DFT-r2SCAN run on LaGa3O6 [Pna21] finished: density = 5.41 g/cm^3, decomposition energy ΔEd (compound minus competing phases) = 70 meV/atom, cohesive energy Ec = 5.41 eV per atom
r²SCAN+U run on indium molybdenum oxide (InMoO₃) [No. 148] finished: shear modulus G = 62 GPa, elastic modulus (E) = 169 GPa
r²SCAN+rVV10 run on KMn2AsTe [I4mm] finished: shear modulus G = 16 GPa, elastic modulus (E) = 41 GPa
r²SCAN+U run on Zn2Ni2O5 [C2/m] finished: formation enthalpy = -1.23 eV per atom